- C (carbon) (#227), boron-boron pair (B_C–B_C), lowest-energy configuration for each charge state: DD-r²SCAN (remark: the pair may not be bound) algebraically smallest eigenvalue of Pij, the elastic dipole tensor, in the -2 charge state with EF at the valence-band edge (positive if the crystal expands) 11.2 eV, second-largest principal value of the elastic dipole tensor Pij at q = -2 with the Fermi level at the valence band edge (positive sign for expansion) 11.2 eV, most positive principal value of the elastic dipole tensor for charge state -2, Fermi level pinned at the VBM (positive for an expansive defect) 11.5 eV